DFT results

Q: What does r2SCAN give for a (110)-oriented orthorhombic perovskite CaVO3 surface (remark: perhaps lowered by a distortion)?
A: The surface energy is 1.02 J/m².

Task: estimate the r2SCAN result for the (100) surface of Lu2W3O12 (Pbcn).
Answer: surface energy 0.43 J/m²

Q: What does r2SCAN give for a (100)-oriented Ca6ThO8 surface (Fm-3m, No. 225)?
A: The surface energy is 0.63 J/m².

Q: What does r2SCAN+rVV10 give for a (-113)-oriented Li3Sb17S27 surface (P1, No. 1)?
A: The surface energy is 0.34 J/m².

Task: estimate the r2SCAN result for a (110)-oriented TaRu2 surface (Pnma, No. 62).
Answer: surface energy 2.95 J/m²

Task: estimate the r2SCAN result for a (120)-oriented Nb3GaSi surface (Cmmm, No. 65).
Answer: surface energy 2.48 J/m²

Q: What does r2SCAN give for a (111)-oriented C15 ZrW2 surface?
A: The surface energy is 3.26 J/m².

Q: What does r2SCAN give for a (102)-oriented stannite Cu2CdGeTe4 surface?
A: The surface energy is 0.37 J/m².

Q: What does r2SCAN+rVV10 give for a (111)-oriented Bi4Sb3Te surface (Pm, No. 6)?
A: The surface energy is 0.42 J/m².

Q: What does PBEsol give for a (20-1)-oriented Ta11RuSi24 surface (C2, No. 5)?
A: The surface energy is 2.31 J/m².

Task: estimate the r2SCAN result for a (111)-oriented NbV2 surface (Fd-3m, No. 227).
Answer: surface energy 2.73 J/m²

Q: What does r2SCAN+rVV10 give for a (01-11)-oriented Bi2InO6 surface (P321, No. 150)?
A: The surface energy is 0.93 J/m².